DFT results

revTPSS gives GaCuIrMg in F-43m, cubic a calculated VBM–CBM gap of 0.00 eV.
PBEsol gives VPt in Pm-3m (on the lattice of VRu) a calculated VBM–CBM gap of 0.00 eV.